First-principles data

At the ωB97X-D3(BJ) level, gaseous TeBr⁺ (triplet, cation of: tellurium monobromide) shows an E_ZPE of 0.021 eV and a harmonic vibrational frequency of 338 cm⁻¹.
According to r2SCAN, sulfur at the (11-21)[1-100] symmetric tilt grain boundary in hcp ruthenium (substituting on the most compressed Ru site, one solute atom per 0.84 nm²) (remark: this method missed its lab check) has a dopant or impurity segregation energy, bulk Ru substitutional site as zero (negative if trapped) of -0.32 eV.